tetragonal Pd₅MnSi (P4/mmm) / r²SCAN (remark: the magnetic order is undecided) / highest magnetic moment on any atom 4.19 μ_B / saturation magnetization 0.47 T / abs(P(EF)) 13 % / energy advantage of parallel spin alignment over the best alternative arrangement -2 meV per magnetic atom
8H-TaCrBa₂O₆ / HSE06 / theoretical smallest valence-to-conduction band separation at the same k-point 3.87 eV